Calculated properties

According to HSE06 on r²SCAN geometries, an H atom (neighbours Ga at 1.57 Å (which has 3 O), Zn at 2.08 Å (4 O); nearest O at 2.43 and 2.77 Å) at an O vacancy holding one H (charge -1; as H on metal; the missing O was bonded to 2 In, 1 Ga and 1 Zn; nearest metals Zn at 2.1 Å, Ga at 2.2 Å, In at 2.6 Å, Ga at 3.2 Å and In at 3.2 Å) in low-density non-crystalline InGaZnO<sub>4</sub> (mass density 4.75 g/cm³) (remark: such values missed their lab check, which had only other elements; a learned potential made the glass; it may ionize in a larger cell; metals trap two of the electrons, and in HSE06 such forms are almost never as stable as charge +1; includes a lasting rearrangement of the glass) has an electric quadrupole coupling constant C_Q of the ²H nucleus of 0.083 MHz and a quadrupolar asymmetry of 0.12.